First-principles data

Compound  Space group  Case  Method  Remark  Result
La₂Au₄Zn₂GaSn  C222, #21  -  PET-MAD-S 1.6 (machine-learned potential)  doubtful: it relaxed to a cell whose proportions differ from the given one's by over 8%; without LO-TO splitting  highest Γ-point phonon frequency 181 1/cm
AsGa2Al2N5  R3m  on the lattice of InGa2Al2N5  GGA-PBEsol  -  lowest zone-center optical phonon frequency (negative if imaginary) -80.00 1/cm
ZrTiPbO₂  Cmcm, #63  -  LDA  doubtful  V/N 14.7 Å³ per atom
ordered Ga₀.₅Al₀.₅N  P4/mmm, #123  +2% biaxial strain in the (100) plane  HSE06+BSE  -  589 nm refractive index with excitonic contributions included 2.585
Ba₃SrLi₃AgAs₄  Cm, #8  -  GGA-PBEsol  -  average distance d_avg from Ba to the 12 nearest atoms 3.409 Å; average distance d_avg from Sr to the 12 nearest atoms 3.337 Å
TaNbTiN₃  Amm2, #38  on the lattice of TaNbVN3  r²SCAN  -  resistivity ρ at 300 K 33.2 uOhm cm
wolframite NiWO₄  -  +1% biaxial strain in the (001) plane  TASK  not the ground state  magnetic moment 0.33 μ_B/atom
Ti4MoNi  P4/mmm  -  r²SCAN  -  V/N 15.3 Å³ per atom
CaSn₂Sb  P4/mmm, #123  -4.5% biaxial strain in the (001) plane  PET-OMat-S (machine-learned potential)  without LO-TO splitting  highest Γ-point phonon frequency 180 1/cm
In₂Al₄N₅P  P3m1, #156  -  r²SCAN  without LO-TO splitting  highest Γ-point phonon frequency 808 1/cm
Y₂SnS₄  C2/m, #12  -  MACE-MPA-0 (machine-learned potential)  without LO-TO splitting  highest Γ-point phonon frequency 287 1/cm
ordered Sc₀.₅In₀.₅N  P4̄m2, #115  -  SevenNet-l3i5 (machine-learned potential)  without LO-TO splitting  highest Γ-point phonon frequency 566 1/cm